Simulation summary

We ran HSE06-D3(BJ)//r2SCAN+rVV10 with a CCSD(T) cluster correction on the etch step (*CH2)SiF2(CH3) + HF(g) → *CH3 + SiF3(CH3)(g) (HF breaking the last Si-C back bond) on α-cristobalite SiO2(101) with 4.9 single silanols per nm² (1.63 nm² cell) (remark: r2SCAN+rVV10 missed its lab check on barriers) and found that its activation barrier (from the adsorbed state) is 2.15 eV, its transition-state energy (relative to the separated reactants) is 1.56 eV and its reverse barrier (from the adsorbed products) is 3.07 eV.
We ran RPBE//r2SCAN+rVV10 on the etch step Cl2(g) → Cl (held as an anion, near the surface but with no covalent bond to it) + Cl (on a further Si and a further Si), with the surface's Si-Si parted (the first reaction of Cl2 near the Ge-Si back bond of (*Si)2(*SiCl)GeCl; Ge in place of the reacting Si atom) on Si(100)-(2×1) surface with every surface dimer terminated by one Cl per atom (in-plane supercell area: 1.18 nm2) (remark: r2SCAN+rVV10 missed its lab check on barriers; another bond may react more easily) and found that its activation barrier (from the adsorbed state) is 1.39 eV, its transition-state energy (relative to the separated reactants) is 1.50 eV, its reverse barrier is 0.31 eV and its overall barrier (largest rise from any state to a later one) is 1.50 eV.
We ran RPBE//r2SCAN+rVV10 on the reaction SiH3CH3(g) → SiH2CH3* + H* (dissociative adsorption) at the two atoms of one dimer (bare Si and bare Si) on clean Si(001)-2×1 with a single Ge atom immediately beneath the site (2.36 nm² simulation cell) (remark: r2SCAN+rVV10 missed its lab check on barriers) and found that its activation barrier (from the adsorbed state) is 0.21 eV, its transition-state energy (relative to the separated reactants) is 0.28 eV, its reverse barrier is 1.95 eV and its overall barrier (largest rise from any state to a later one) is 0.28 eV.